Calculated properties

Compound & Space group & System & Functional & Remark & Density of states within about 0.4 eV of the Fermi level [states/eV per atom] \\
\hline
CuInPCl & P2/m & at 3 GPa & r2SCAN+D3(BJ) & - & 0.216 \\
NbMo₂VO₈ & #47 & - & PBEsol & doubtful & 0.567 \\
Si₈C₇Ge & #156 & - & LDA (VWN) & - & 0.110 \\
Ta₂Sr₃S₇ & #12 & at 1 GPa & r2SCAN+rVV10 & doubtful & 0.230 \\